rev-vdW-DF2 run on 180°-twisted (antiparallel) HfS₂ bilayer whose stacking slides from AbC AcB to AbC BaC, biaxial strain ε = +2%, site order: bottom to top, uppercase = anion (remark: not checked against measurements) finished: peak interlayer shear stress = 245 MPa
rev-vdW-DF2 run on a bilayer of α-In2Se3-type Ga2S3 (fourfold side up) on α-In2Se3-type Ga2S3 (fourfold side down) sliding from AbBcA BaCcB to AbBcA CbAaC stacking, sites lettered from the bottom, anions in capitals (remark: not checked against measurements) finished: peak interlayer shear stress = 333 MPa